When an Al substitutional on Sn in rutile SnO2 (charge +1, spin 1, about C1 symmetry, nucleus: Sn with 6 O at 2.06 to 2.11 Å, 3.64 Å from the atom with the most spin, mean of 2 alike) is calculated with r2SCAN on HSE06 geometries (remark: the isotropic part lacks core polarization), the isotropic ¹¹⁹Sn hyperfine coupling a is 22.7 MHz and the axial ¹¹⁹Sn hyperfine coupling b (A∥ = a + 2b) is 0.38 MHz.